First-principles data

an O vacancy near the interface of SiO2 on 4H-SiC(1-100), 2.6 Å into the amorphous SiO2 from interface 2, at a site bonded to 2 Si by HISS (remark: one site in one model; the same calculation in HSE06 missed its lab check) → +2/0 trap level above the valence band edge of 4H-SiC 0.48 eV